Computed values

Compound, Functional, Remark, Result
tetragonal trinickel phosphide (100) contact on orthorhombic ruthenium diarsenide (101), r2SCAN+rVV10 with HSE06 band edges, this method failed a lab check: a barrier's change between two metals on one substrate, n-type Schottky barrier 0.26 eV; p-type Schottky barrier 0.74 eV
single-layer zirconium diselenide on a palladium ditelluride electrode, r2SCAN+rVV10 with HSE06 band edges, "this method failed a lab check: a barrier's change between two contacts, against spectra", n-type Schottky barrier 0.263 eV; p-type Schottky barrier 0.779 eV
single-layer WSi2N4 on a zirconium(10-10) electrode, r2SCAN+rVV10 with HSE06 band edges, "the sheet didn't stay whole; this method failed a lab check: a barrier's change between two contacts, against spectra", n-type Schottky barrier 0.369 eV; p-type Schottky barrier 2.325 eV
molybdenum mononitride/β-Ga2O3(100), r2SCAN with HSE06 band edges, this method failed its lab check, n-type Schottky barrier 0.05 eV; p-type Schottky barrier 4.13 eV
P4/mmm FeNi(001) on P43212 ZnP2(001), r2SCAN+rVV10 with HSE06 band edges, this method failed a lab check: a barrier's change between two metals on one substrate, n-type Schottky barrier 0.86 eV; p-type Schottky barrier 1.26 eV
cubic scandium trialuminide (110) contact on chalcopyrite copper aluminum ditelluride (110), r2SCAN+rVV10 with HSE06 band edges, this method failed a lab check: a barrier's change between two metals on one substrate, n-type Schottky barrier 1.38 eV; p-type Schottky barrier 0.73 eV
niobium carbide/H-terminated diamond(110), r2SCAN with HSE06 band edges, this method failed its lab check, n-type Schottky barrier 4.88 eV; p-type Schottky barrier 0.41 eV
iridium(111) bonded to zirconia(111) (baddeleyite structure), r2SCAN+rVV10 with HSE06 band edges, -, n-type Schottky barrier 1.93 eV
platinum/Cd2SeTe(001), r2SCAN with HSE06 band edges, this method failed a lab check: a barrier's change between two contacts on one III–V crystal; this method failed a lab check: a barrier's change between two nitrides or other such compounds on Si or Ge, n-type Schottky barrier 0.16 eV; p-type Schottky barrier 0.94 eV
amorphous Al0.6Hf0.4O1.7 on SiGe, r2SCAN with hybrid band edges, a learned potential made the glass; this method failed its lab check, ΔE_c (Al0.6Hf0.4O1.7 relative to SiGe) 2.112 eV; ΔE_v (SiGe relative to Al0.6Hf0.4O1.7) 3.82 eV
cobalt(0001) bonded to La-ended lanthanum oxyorthosilicate (010) (X1 oxyorthosilicate type), r2SCAN+rVV10 with HSE06 band edges, -, n-type Schottky barrier 2.32 eV
monolayer SnSe2 on ZrSiS, r2SCAN+rVV10 with HSE06 band edges, "this method failed a lab check: a barrier's change between two contacts, against spectra", n-type Schottky barrier 0.213 eV; p-type Schottky barrier 1.222 eV
rock-salt terbium arsenide (100) contact on hexagonal Al5C3N(0001), r2SCAN+rVV10 with HSE06 band edges, this method failed a lab check: a barrier's change between two metals on one substrate; 4f levels left out, n-type Schottky barrier 1.27 eV; p-type Schottky barrier 1.04 eV
silver(111) bonded to beryllium aluminate (101) (olivine type), r2SCAN+rVV10 with HSE06 band edges, -, n-type Schottky barrier 4.92 eV
lanthanum monosulfide/α-Ga2O3(0001), r2SCAN with HSE06 band edges, this method failed its lab check, n-type Schottky barrier 0.22 eV; p-type Schottky barrier 4.40 eV
Ti3Au/indium phosphide (001), r2SCAN with HSE06 band edges, this method failed its lab check, n-type Schottky barrier 0.40 eV; p-type Schottky barrier 0.94 eV